| formula | case | functional | remark | bond dissociation energy at 0 K [eV] |
|---|---|---|---|---|
| splitting of a free CHFCl2 molecule into neutral CFCl2 and H fragments | - | CCSD(T)//ωB97X-D3(BJ) | not checked against measurements | 4.15 |
| bond scission in a free CuCl(OH) molecule to form CuCl and OH | - | B2GP-PLYP-D3(BJ)//ωB97X-D3(BJ) | not checked against measurements; the double hybrid and the other functionals disagree | 1.82 |
| the gas-phase dissociation ZrOBr2 → ZrBr2 + O | - | B2GP-PLYP-D3(BJ)//ωB97X-D3(BJ) | not checked against measurements | 7.72 |
| bond scission in a free Fe(C4H6)(CO) molecule to form Fe(C4H6) and CO | ligand: butadiene | r2SCAN-D4//ωB97X-D3(BJ) | not checked against measurements | 2.19 |